Relaxed structures from a DFT study of Hf at the coincidence interface of Rh(111) with Ti-terminated TiN(111)

They can include metastable forms and reference structures, such as a clean host or a free molecule. Learned potentials proposed many of the starting structures, and made any amorphous part.

A periodic cell (HfRh107), relaxed in r2SCAN:
108
Lattice="11.4019 0 0 0 11.4019 0 0 0 11.4019" pbc="T T T"
Rh 3.811 0.001 0.001
Hf 7.601 0 0.001
Rh 11.392 -0.001 -0.001
Rh 1.9 1.9 0
Rh 5.68 1.921 -0.001
Rh 9.522 1.92 0
Rh 0.025 3.826 0
Rh 3.775 3.826 0
Rh 7.601 3.789 0.001
Rh 1.9 5.701 0
Rh 5.702 5.7 0
Rh 9.5 5.701 0
Rh 0.025 7.575 0.001
Rh 3.775 7.575 0
Rh 7.6 7.612 0
Rh 1.9 9.501 0
Rh 5.68 9.482 0
Rh 9.521 9.481 0.001
Rh 1.899 0 1.899
Rh 5.68 0 1.921
Rh 9.522 0 1.92
Rh 0.003 1.903 1.903
Rh 3.797 1.903 1.903
Rh 7.601 1.921 1.921
Rh 1.9 3.8 1.907
Rh 5.698 3.803 1.903
Rh 9.504 3.803 1.903
Rh -0.001 5.7 1.907
Rh 3.8 5.7 1.906
Rh 7.601 5.701 1.899
Rh 1.899 7.601 1.907
Rh 5.698 7.598 1.903
Rh 9.504 7.599 1.904
Rh 0.003 9.499 1.903
Rh 3.797 9.498 1.903
Rh 7.601 9.481 1.92
Rh 0.025 0 3.826
Rh 3.776 -0.001 3.826
Rh 7.6 0 3.789
Rh 1.9 1.906 3.801
Rh 5.697 1.903 3.804
Rh 9.503 1.902 3.804
Rh 3.801 3.8 3.8
Rh 7.6 3.826 3.826
Rh 11.4 3.799 3.8
Rh 1.899 5.701 3.803
Rh 5.694 5.701 3.8
Rh 9.507 5.7 3.801
Rh 3.801 7.601 3.8
Rh 7.601 7.575 3.826
Rh 11.4 7.602 3.8
Rh 1.9 9.495 3.801
Rh 5.698 9.498 3.803
Rh 9.504 9.5 3.804
Rh 1.9 0 5.701
Rh 5.701 -0.001 5.701
Rh 9.5 0 5.701
Rh -0.001 1.907 5.701
Rh 3.8 1.906 5.701
Rh 7.601 1.899 5.701
Rh 1.899 3.803 5.701
Rh 5.694 3.8 5.701
Rh 9.507 3.8 5.7
Rh 0.002 5.7 5.701
Rh 3.797 5.701 5.701
Rh 7.601 5.701 5.701
Rh 1.9 7.598 5.701
Rh 5.694 7.601 5.701
Rh 9.507 7.601 5.701
Rh -0.001 9.495 5.701
Rh 3.8 9.495 5.701
Rh 7.601 9.502 5.701
Rh 0.024 0 7.577
Rh 3.775 -0.001 7.576
Rh 7.601 0 7.613
Rh 1.9 1.906 7.601
Rh 5.698 1.901 7.598
Rh 9.503 1.903 7.599
Rh 3.801 3.8 7.602
Rh 7.601 3.826 7.576
Rh 11.401 3.8 7.602
Rh 1.9 5.701 7.598
Rh 5.694 5.701 7.601
Rh 9.507 5.7 7.602
Rh 3.801 7.602 7.602
Rh 7.601 7.575 7.576
Rh 11.401 7.601 7.602
Rh 1.899 9.495 7.601
Rh 5.698 9.499 7.599
Rh 9.504 9.498 7.599
Rh 1.901 -0.001 9.503
Rh 5.68 0 9.482
Rh 9.522 0 9.482
Rh 0.003 1.903 9.499
Rh 3.797 1.902 9.499
Rh 7.601 1.921 9.482
Rh 1.9 3.8 9.495
Rh 5.697 3.803 9.498
Rh 9.504 3.803 9.499
Rh 3.8 5.701 9.495
Rh 7.6 5.7 9.503
Rh 11.401 5.701 9.495
Rh 1.9 7.601 9.495
Rh 5.698 7.598 9.499
Rh 9.503 7.599 9.499
Rh 0.002 9.498 9.499
Rh 3.797 9.498 9.499
Rh 7.601 9.481 9.482

A periodic cell (HfRh108), relaxed in r2SCAN:
109
Lattice="11.4019 0 0 0 11.4019 0 0 0 11.4019" pbc="T T T"
Hf 1.901 1.832 0
Rh 5.704 1.831 -0.001
Rh 9.5 1.832 0.001
Rh 7.602 3.716 0
Rh 11.313 3.703 0
Rh 1.902 5.206 0.001
Rh 5.776 5.596 0
Rh 9.426 5.596 -0.001
Rh 1.901 7.531 -0.001
Rh 4.217 7.533 0.001
Rh 7.602 7.533 0
Rh 10.987 7.533 -0.001
Rh 5.777 9.469 0.001
Rh 9.427 9.47 0
Rh 1.9 9.857 -0.001
Rh 7.601 11.35 -0.001
Rh 3.89 11.362 0
Rh 11.313 11.364 0.001
Rh 3.834 1.831 1.932
Rh 7.601 1.831 1.902
Rh 11.37 1.831 1.932
Rh 5.716 3.722 1.914
Rh 9.487 3.723 1.915
Rh 0.013 5.648 1.889
Rh 3.791 5.647 1.89
Rh 7.602 5.613 1.925
Rh 0.01 9.417 1.889
Rh 3.789 9.419 1.889
Rh 7.602 9.452 1.926
Rh 5.717 11.343 1.914
Rh 9.488 11.343 1.915
Rh 1.9 3.701 1.991
Rh 5.748 7.532 1.968
Rh 9.456 7.532 1.968
Rh 1.901 11.362 1.99
Rh 1.901 7.533 2.316
Rh 1.9 1.831 3.803
Rh 5.732 1.831 3.832
Rh 9.471 1.832 3.832
Rh 3.815 3.722 3.817
Rh 7.602 3.733 3.805
Rh 11.387 3.723 3.815
Rh 5.712 5.62 3.811
Rh 9.491 5.62 3.812
Rh 3.869 7.532 3.847
Rh 7.602 7.533 3.815
Rh 11.334 7.533 3.848
Rh 5.712 9.446 3.811
Rh 9.491 9.445 3.812
Rh 3.815 11.343 3.817
Rh 7.602 11.332 3.805
Rh 11.388 11.342 3.817
Rh 1.9 5.596 3.875
Rh 1.901 9.469 3.877
Rh 3.803 1.831 5.701
Rh 7.602 1.832 5.701
Rh 11.4 1.832 5.701
Rh 1.901 3.715 5.701
Rh 5.706 3.734 5.701
Rh 9.497 3.733 5.701
Rh 3.826 5.613 5.701
Rh 7.601 5.636 5.701
Rh 11.377 5.614 5.701
Rh 1.901 7.533 5.701
Rh 5.715 7.533 5.701
Rh 9.488 7.532 5.701
Rh 7.602 9.43 5.701
Rh 3.826 9.452 5.701
Rh 11.377 9.452 5.701
Rh 1.901 11.35 5.701
Rh 5.706 11.332 5.701
Rh 9.497 11.331 5.701
Rh 1.9 5.596 7.525
Rh 1.901 9.47 7.527
Rh 1.901 1.832 7.599
Rh 5.732 1.832 7.57
Rh 9.471 1.832 7.57
Rh 3.816 3.723 7.585
Rh 7.601 3.733 7.596
Rh 11.388 3.722 7.585
Rh 5.713 5.62 7.59
Rh 9.491 5.62 7.591
Rh 3.869 7.532 7.554
Rh 7.602 7.532 7.587
Rh 11.334 7.534 7.555
Rh 5.713 9.445 7.589
Rh 9.491 9.445 7.59
Rh 3.816 11.343 7.587
Rh 7.601 11.332 7.597
Rh 11.389 11.344 7.585
Rh 1.901 7.533 9.085
Rh 1.901 3.703 9.411
Rh 5.747 7.534 9.434
Rh 9.455 7.533 9.434
Rh 1.901 11.363 9.412
Rh 3.833 1.832 9.47
Rh 7.602 1.832 9.5
Rh 11.369 1.832 9.469
Rh 5.716 3.722 9.486
Rh 9.486 3.723 9.488
Rh 0.012 5.646 9.512
Rh 3.791 5.648 9.512
Rh 7.601 5.613 9.476
Rh 0.01 9.418 9.511
Rh 3.789 9.417 9.513
Rh 7.601 9.453 9.476
Rh 5.716 11.342 9.487
Rh 9.487 11.343 9.488
Rh 3.891 3.7 11.401

A periodic cell (HfN39Rh95Ti52), relaxed in r2SCAN with the first 42 atoms held:
187
Lattice="10.7495 0 0 -5.3747 9.3093 0 5.3747 -3.1031 22.6404" pbc="T T T"
N -0.007 6.211 18.443
N 8.236 -2.382 18.465
N 11.131 -1.672 18.489
N 14.062 -0.972 18.465
N 6.213 -0.243 18.474
N 9.096 0.505 18.489
N 11.999 1.18 18.489
N 4.157 1.887 18.52
N 7.029 2.67 18.52
N 9.928 3.368 18.465
N 2.043 4.051 18.474
N 4.915 4.766 18.52
N 7.847 5.515 18.474
Ti 10.742 0.004 19.644
Ti 12.8 -2.107 19.669
Ti 4.987 -1.451 19.657
Ti 7.885 -0.723 19.669
Ti 2.906 0.68 19.663
Ti 5.868 1.402 19.665
Ti 8.7 2.19 19.663
Ti 11.541 2.843 19.669
Ti 3.639 3.527 19.665
Ti 6.594 4.395 19.665
Ti 9.505 5.058 19.657
Ti 1.61 5.716 19.657
Ti 4.495 6.453 19.663
Rh 3.951 -0.752 21.787
Rh 6.628 -0.761 21.791
Rh 9.431 -0.79 21.755
Rh 12.085 -0.733 21.755
Rh 8.003 1.464 21.804
Rh 10.709 1.537 21.755
Rh 2.626 1.647 21.804
Rh 9.418 3.81 21.787
Rh 1.387 3.95 21.791
Rh 8.087 6.134 21.791
Rh -0.007 6.211 21.763
Rh 5.473 6.212 21.804
Rh 2.733 6.264 21.787
Rh 5.28 1.582 21.918
Rh 6.732 3.795 21.918
Rh 4.089 3.946 21.918
Rh -0.029 1.541 1.419
Rh 8.063 1.534 1.403
Rh 2.661 1.558 1.404
Rh 5.388 1.556 1.407
Rh -1.394 3.874 1.434
Rh 1.3 3.859 1.432
Rh 4.016 3.868 1.4
Rh 6.701 3.902 1.4
Rh 2.708 6.179 1.444
Rh 5.382 6.227 1.408
Rh -2.696 6.258 1.435
Rh 1.381 8.515 1.433
Rh 4.048 8.522 1.421
Rh -4.036 8.564 1.422
Rh -1.336 8.577 1.439
Rh -0.005 6.215 1.473
Rh 1.336 0.788 3.612
Rh 4.03 0.795 3.606
Rh 6.715 0.779 3.606
Rh 9.395 0.773 3.612
Rh -0.023 3.101 3.614
Rh 2.664 3.114 3.578
Rh 5.369 3.107 3.601
Rh 8.055 3.112 3.58
Rh -1.36 5.437 3.619
Rh 1.339 5.424 3.619
Rh 4.036 5.423 3.614
Rh 6.711 5.437 3.61
Rh -2.69 7.781 3.618
Rh 0.002 7.753 3.595
Rh 2.695 7.753 3.619
Rh 5.378 7.763 3.613
Rh 2.69 0.009 5.806
Rh 5.382 0.008 5.786
Rh 8.066 0.013 5.804
Rh 10.745 0.008 5.814
Rh 1.337 2.323 5.793
Rh 4.025 2.328 5.791
Rh 6.715 2.336 5.798
Rh 9.396 2.337 5.797
Rh 2.676 4.64 5.788
Rh -0.014 4.651 5.793
Rh 5.359 4.651 5.806
Rh 8.043 4.663 5.787
Rh -1.349 6.994 5.782
Rh 1.343 6.984 5.782
Rh 4.023 6.982 5.809
Rh 6.704 6.994 5.804
Rh -0.004 6.212 7.934
Rh 4.045 -0.78 7.967
Rh 6.77 -0.789 7.968
Rh 9.412 -0.785 8.013
Rh 12.099 -0.759 8.012
Rh 2.674 1.546 7.999
Rh 8.085 1.567 8
Rh 10.735 1.557 8.016
Rh 1.325 3.845 7.97
Rh 4.01 3.882 7.986
Rh 6.7 3.924 7.986
Rh 9.357 3.904 7.976
Rh 2.679 6.17 7.983
Rh 5.354 6.195 8.012
Rh 8.031 6.239 7.975
Hf 5.396 1.559 8.068
Rh 1.28 5.378 10.138
Rh -1.365 5.523 10.138
Rh 0.078 7.748 10.134
Rh -0.105 3.108 10.249
Rh 6.82 0.739 10.325
Rh 9.415 0.742 10.305
Rh 1.317 0.801 10.317
Rh 4.096 0.766 10.319
Rh 2.646 3.055 10.261
Rh 5.373 3.138 10.344
Rh 8.022 3.179 10.261
Rh 3.977 5.377 10.276
Rh 6.698 5.507 10.284
Rh 2.74 7.674 10.264
Rh -2.646 7.85 10.258
Rh 5.406 7.783 10.299
Ti 4.868 -1.392 12.398
Ti 7.835 -0.678 12.413
Ti 10.739 0.004 12.418
Ti 2.84 0.73 12.414
Ti 5.739 1.467 12.416
Ti 8.682 2.116 12.393
Ti 0.86 2.866 12.394
Ti 3.74 3.604 12.42
Ti 6.613 4.267 12.421
Ti 9.513 4.929 12.392
Ti 1.719 5.79 12.398
Ti 4.569 6.473 12.394
Ti 7.409 7.13 12.401
N 0.442 4.553 13.54
N -1.671 6.65 13.542
N 1.203 7.431 13.543
N 9.487 -1.172 13.577
N 12.386 -0.495 13.577
N 4.522 0.25 13.594
N 7.421 0.98 13.599
N 10.352 1.682 13.572
N 2.495 2.391 13.599
N 5.365 3.112 13.624
N 8.263 3.803 13.589
N 3.315 5.269 13.592
N 6.181 5.952 13.601
Ti -0.01 6.212 14.745
Ti 11.143 -1.672 14.795
Ti 3.289 -0.961 14.781
Ti 6.186 -0.226 14.777
Ti 9.089 0.497 14.797
Ti 11.988 1.193 14.797
Ti 4.132 1.908 14.795
Ti 7.021 2.638 14.792
Ti 9.925 3.345 14.775
Ti 2.066 4.065 14.777
Ti 4.945 4.776 14.794
Ti 7.847 5.486 14.778
Ti 2.884 6.938 14.779
N 12.802 -2.153 16.028
N 4.951 -1.431 16.016
N 7.843 -0.701 16.027
N 10.742 0.005 16.033
N 2.89 0.71 16.038
N 5.783 1.44 16.049
N 8.681 2.163 16.037
N 11.578 2.869 16.027
N 3.713 3.582 16.049
N 6.604 4.302 16.049
N 9.505 5.017 16.016
N 1.644 5.737 16.016
N 4.528 6.451 16.038
Ti 6.602 -1.899 17.274
Ti 9.491 -1.181 17.269
Ti 12.395 -0.486 17.27
Ti 4.547 0.236 17.289
Ti 7.445 0.97 17.288
Ti 10.34 1.683 17.269
Ti 2.477 2.377 17.287
Ti 5.368 3.108 17.319
Ti 8.265 3.834 17.288
Ti 0.414 4.543 17.273
Ti 3.29 5.254 17.289
Ti 6.181 5.976 17.286
Ti 9.086 6.679 17.274

A periodic cell (HfN39Rh95Ti52), relaxed in r2SCAN with the first 42 atoms held:
187
Lattice="10.7495 0 0 -5.3747 9.3093 0 5.3747 -3.1031 22.6404" pbc="T T T"
N -0.007 6.211 18.443
N 8.236 -2.382 18.465
N 11.131 -1.672 18.489
N 14.062 -0.972 18.465
N 6.213 -0.243 18.474
N 9.096 0.505 18.489
N 11.999 1.18 18.489
N 4.157 1.887 18.52
N 7.029 2.67 18.52
N 9.928 3.368 18.465
N 2.043 4.051 18.474
N 4.915 4.766 18.52
N 7.847 5.515 18.474
Ti 10.742 0.004 19.644
Ti 12.8 -2.107 19.669
Ti 4.987 -1.451 19.657
Ti 7.885 -0.723 19.669
Ti 2.906 0.68 19.663
Ti 5.868 1.402 19.665
Ti 8.7 2.19 19.663
Ti 11.541 2.843 19.669
Ti 3.639 3.527 19.665
Ti 6.594 4.395 19.665
Ti 9.505 5.058 19.657
Ti 1.61 5.716 19.657
Ti 4.495 6.453 19.663
Rh 3.951 -0.752 21.787
Rh 6.628 -0.761 21.791
Rh 9.431 -0.79 21.755
Rh 12.085 -0.733 21.755
Rh 8.003 1.464 21.804
Rh 10.709 1.537 21.755
Rh 2.626 1.647 21.804
Rh 9.418 3.81 21.787
Rh 1.387 3.95 21.791
Rh 8.087 6.134 21.791
Rh -0.007 6.211 21.763
Rh 5.473 6.212 21.804
Rh 2.733 6.264 21.787
Rh 5.28 1.582 21.918
Rh 6.732 3.795 21.918
Rh 4.089 3.946 21.918
Rh -0.028 1.541 1.416
Rh 8.065 1.533 1.406
Rh 2.663 1.56 1.411
Rh 5.39 1.553 1.4
Rh -1.387 3.877 1.439
Rh 1.3 3.862 1.433
Rh 4.015 3.867 1.399
Rh 6.703 3.898 1.398
Rh 2.708 6.178 1.445
Rh 5.382 6.227 1.407
Rh -2.69 6.259 1.431
Rh 1.381 8.515 1.438
Rh 4.048 8.522 1.421
Rh -4.034 8.566 1.416
Rh -1.329 8.576 1.439
Rh -0.001 6.213 1.479
Rh 1.338 0.788 3.606
Rh 4.031 0.797 3.607
Rh 6.716 0.779 3.611
Rh 9.4 0.774 3.613
Rh -0.036 3.108 3.587
Rh 2.683 3.105 3.607
Rh 5.386 3.117 3.57
Rh 8.043 3.104 3.607
Rh -1.358 5.438 3.621
Rh 1.345 5.422 3.626
Rh 4.039 5.423 3.614
Rh 6.715 5.439 3.607
Rh -2.688 7.764 3.588
Rh 0.005 7.772 3.625
Rh 2.7 7.751 3.619
Rh 5.381 7.764 3.613
Rh 2.686 0.005 5.792
Rh 5.382 0.017 5.801
Rh 8.075 0.013 5.806
Rh 10.752 0.008 5.813
Rh 1.333 2.321 5.788
Rh 4.033 2.325 5.797
Rh 6.716 2.343 5.793
Rh 9.401 2.338 5.794
Rh -0.014 4.648 5.783
Rh 2.682 4.634 5.802
Rh 5.367 4.654 5.795
Rh 8.045 4.669 5.8
Rh -1.355 6.999 5.782
Rh 1.35 6.982 5.794
Rh 4.034 6.98 5.808
Rh 6.71 6.995 5.794
Rh 0 6.21 7.938
Rh 4.09 -0.775 7.969
Rh 6.758 -0.765 7.975
Rh 9.411 -0.79 8.011
Rh 12.077 -0.782 8.005
Rh 5.424 1.56 7.993
Rh 8.054 1.576 8.011
Rh 10.699 1.556 8.008
Rh 1.313 3.868 7.966
Rh 4.036 3.877 7.983
Rh 6.692 3.894 7.993
Rh 9.369 3.903 7.978
Rh 2.686 6.164 7.982
Rh 5.361 6.191 8.013
Rh 8.039 6.244 7.969
Hf 2.696 1.535 8.078
Rh 1.283 5.381 10.147
Rh -1.358 5.528 10.136
Rh 0.093 7.737 10.152
Rh 2.742 7.676 10.248
Rh 9.404 0.741 10.308
Rh 1.283 0.792 10.344
Rh 4.157 0.754 10.321
Rh 6.801 0.767 10.283
Rh -0.09 3.106 10.252
Rh 2.635 3.083 10.327
Rh 5.369 3.106 10.296
Rh 8.035 3.185 10.26
Rh 3.988 5.374 10.275
Rh 6.705 5.51 10.267
Rh 5.402 7.779 10.312
Rh -2.637 7.866 10.251
Ti 4.868 -1.395 12.402
Ti 7.823 -0.671 12.397
Ti 10.734 -0.001 12.427
Ti 2.843 0.741 12.403
Ti 5.755 1.462 12.42
Ti 8.677 2.116 12.39
Ti 0.852 2.86 12.418
Ti 3.759 3.604 12.425
Ti 6.604 4.264 12.4
Ti 9.513 4.924 12.39
Ti 1.717 5.793 12.399
Ti 4.565 6.474 12.397
Ti 7.408 7.132 12.394
N 0.442 4.553 13.543
N -1.673 6.649 13.539
N 1.202 7.431 13.544
N 9.483 -1.171 13.575
N 12.386 -0.497 13.576
N 4.522 0.253 13.588
N 7.423 0.979 13.601
N 10.346 1.68 13.578
N 2.496 2.395 13.606
N 5.367 3.109 13.624
N 8.26 3.804 13.585
N 3.314 5.27 13.592
N 6.181 5.952 13.594
Ti -0.012 6.209 14.745
Ti 11.144 -1.673 14.796
Ti 3.288 -0.959 14.778
Ti 6.185 -0.227 14.779
Ti 9.085 0.497 14.794
Ti 11.991 1.19 14.799
Ti 4.131 1.907 14.796
Ti 7.022 2.642 14.79
Ti 9.923 3.345 14.779
Ti 2.067 4.067 14.779
Ti 4.946 4.778 14.793
Ti 7.843 5.486 14.772
Ti 2.88 6.942 14.779
N 12.802 -2.153 16.026
N 4.95 -1.431 16.016
N 7.843 -0.701 16.028
N 10.74 0.004 16.032
N 2.891 0.71 16.038
N 5.783 1.44 16.049
N 8.681 2.163 16.037
N 11.578 2.869 16.028
N 3.714 3.583 16.05
N 6.604 4.303 16.048
N 9.503 5.018 16.015
N 1.643 5.738 16.016
N 4.528 6.451 16.037
Ti 6.601 -1.899 17.274
Ti 9.491 -1.181 17.269
Ti 12.395 -0.487 17.27
Ti 4.547 0.236 17.29
Ti 7.445 0.97 17.286
Ti 10.339 1.682 17.27
Ti 2.476 2.378 17.286
Ti 5.368 3.108 17.318
Ti 8.264 3.835 17.287
Ti 0.414 4.543 17.274
Ti 3.29 5.254 17.289
Ti 6.181 5.975 17.285
Ti 9.086 6.679 17.273

A periodic cell (HfN39Rh95Ti52), relaxed in r2SCAN with the first 42 atoms held:
187
Lattice="10.7495 0 0 -5.3747 9.3093 0 5.3747 -3.1031 22.6404" pbc="T T T"
N -0.007 6.211 18.443
N 8.236 -2.382 18.465
N 11.131 -1.672 18.489
N 14.062 -0.972 18.465
N 6.213 -0.243 18.474
N 9.096 0.505 18.489
N 11.999 1.18 18.489
N 4.157 1.887 18.52
N 7.029 2.67 18.52
N 9.928 3.368 18.465
N 2.043 4.051 18.474
N 4.915 4.766 18.52
N 7.847 5.515 18.474
Ti 10.742 0.004 19.644
Ti 12.8 -2.107 19.669
Ti 4.987 -1.451 19.657
Ti 7.885 -0.723 19.669
Ti 2.906 0.68 19.663
Ti 5.868 1.402 19.665
Ti 8.7 2.19 19.663
Ti 11.541 2.843 19.669
Ti 3.639 3.527 19.665
Ti 6.594 4.395 19.665
Ti 9.505 5.058 19.657
Ti 1.61 5.716 19.657
Ti 4.495 6.453 19.663
Rh 3.951 -0.752 21.787
Rh 6.628 -0.761 21.791
Rh 9.431 -0.79 21.755
Rh 12.085 -0.733 21.755
Rh 8.003 1.464 21.804
Rh 10.709 1.537 21.755
Rh 2.626 1.647 21.804
Rh 9.418 3.81 21.787
Rh 1.387 3.95 21.791
Rh 8.087 6.134 21.791
Rh -0.007 6.211 21.763
Rh 5.473 6.212 21.804
Rh 2.733 6.264 21.787
Rh 5.28 1.582 21.918
Rh 6.732 3.795 21.918
Rh 4.089 3.946 21.918
Rh -0.03 1.544 1.414
Rh 8.065 1.535 1.402
Rh 2.663 1.558 1.402
Rh 5.391 1.552 1.399
Rh -1.389 3.876 1.444
Rh 1.296 3.86 1.437
Rh 4.017 3.866 1.4
Rh 6.708 3.9 1.403
Rh 2.706 6.176 1.439
Rh 5.386 6.224 1.403
Rh -2.691 6.254 1.436
Rh 1.379 8.511 1.432
Rh 4.05 8.52 1.423
Rh -4.033 8.561 1.416
Rh -1.332 8.571 1.443
Rh -0.006 6.208 1.48
Rh 1.351 0.793 3.58
Rh 4.031 0.791 3.609
Rh 6.702 0.782 3.578
Rh 9.398 0.768 3.604
Rh -0.02 3.094 3.618
Rh 2.683 3.102 3.608
Rh 5.372 3.101 3.6
Rh 8.045 3.097 3.613
Rh -1.358 5.434 3.624
Rh 1.345 5.421 3.625
Rh 4.041 5.402 3.578
Rh 6.713 5.435 3.611
Rh 2.7 7.746 3.612
Rh -2.691 7.776 3.618
Rh 0.007 7.766 3.626
Rh 5.38 7.758 3.608
Rh 2.684 0.005 5.795
Rh 5.389 0.009 5.791
Rh 8.067 0.004 5.784
Rh 10.748 0.003 5.794
Rh 1.339 2.307 5.794
Rh 4.032 2.319 5.806
Rh 6.715 2.328 5.793
Rh 9.4 2.32 5.806
Rh -0.007 4.644 5.791
Rh 2.69 4.636 5.789
Rh 5.361 4.652 5.795
Rh 8.042 4.661 5.799
Rh -1.35 6.995 5.793
Rh 1.359 6.98 5.795
Rh 4.03 6.973 5.794
Rh 6.698 6.994 5.808
Rh 0.001 6.199 7.936
Rh 4.067 -0.756 7.979
Rh 6.733 -0.779 7.965
Rh 12.127 -0.768 8.012
Rh 2.701 1.541 8.004
Rh 5.398 1.557 7.994
Rh 8.044 1.59 8.008
Rh 10.741 1.576 8.006
Rh 1.333 3.842 7.973
Rh 4.029 3.852 7.994
Rh 6.699 3.883 7.997
Rh 9.367 3.894 7.976
Rh 2.672 6.136 7.978
Rh 5.376 6.163 8.007
Rh 8.041 6.232 7.969
Hf 9.417 -0.79 8.066
Rh -1.358 5.5 10.128
Rh 0.078 7.715 10.144
Rh 1.281 5.357 10.157
Rh 6.794 0.733 10.267
Rh 1.3 0.779 10.3
Rh 4.114 0.752 10.264
Rh 9.399 0.763 10.341
Rh 2.636 3.041 10.264
Rh -0.103 3.102 10.257
Rh 5.378 3.095 10.289
Rh 8.032 3.163 10.277
Rh 3.997 5.37 10.265
Rh 6.718 5.488 10.276
Rh 2.706 7.632 10.311
Rh -2.629 7.835 10.259
Rh 5.452 7.747 10.36
Ti 4.87 -1.388 12.396
Ti 7.836 -0.656 12.422
Ti 10.74 0.001 12.432
Ti 2.85 0.735 12.385
Ti 5.75 1.463 12.399
Ti 8.684 2.128 12.412
Ti 0.863 2.868 12.399
Ti 3.748 3.604 12.399
Ti 6.601 4.264 12.406
Ti 9.51 4.932 12.395
Ti 1.706 5.79 12.415
Ti 4.552 6.471 12.413
Ti 7.409 7.13 12.409
N 0.439 4.553 13.544
N -1.671 6.654 13.541
N 1.202 7.437 13.545
N 9.485 -1.169 13.585
N 12.39 -0.494 13.575
N 4.521 0.257 13.585
N 7.421 0.988 13.602
N 10.354 1.685 13.577
N 2.498 2.393 13.594
N 5.364 3.108 13.616
N 8.26 3.808 13.59
N 3.311 5.266 13.591
N 6.178 5.952 13.598
Ti -0.013 6.216 14.749
Ti 11.144 -1.672 14.799
Ti 3.289 -0.957 14.776
Ti 6.185 -0.223 14.778
Ti 9.09 0.5 14.802
Ti 11.993 1.193 14.794
Ti 4.131 1.91 14.785
Ti 7.02 2.641 14.791
Ti 9.93 3.349 14.779
Ti 2.069 4.066 14.775
Ti 4.943 4.776 14.79
Ti 7.841 5.485 14.777
Ti 2.879 6.943 14.784
N 12.803 -2.151 16.027
N 4.95 -1.428 16.017
N 7.842 -0.699 16.03
N 10.743 0.006 16.034
N 2.892 0.712 16.036
N 5.781 1.442 16.047
N 8.681 2.165 16.038
N 11.58 2.869 16.028
N 3.713 3.582 16.047
N 6.602 4.304 16.048
N 9.504 5.018 16.017
N 1.642 5.737 16.017
N 4.528 6.451 16.039
Ti 6.601 -1.898 17.276
Ti 9.491 -1.18 17.269
Ti 12.395 -0.485 17.27
Ti 4.547 0.236 17.287
Ti 7.444 0.971 17.288
Ti 10.34 1.683 17.27
Ti 2.476 2.379 17.285
Ti 5.368 3.108 17.316
Ti 8.265 3.835 17.288
Ti 0.414 4.544 17.275
Ti 3.29 5.254 17.289
Ti 6.182 5.976 17.287
Ti 9.085 6.68 17.273
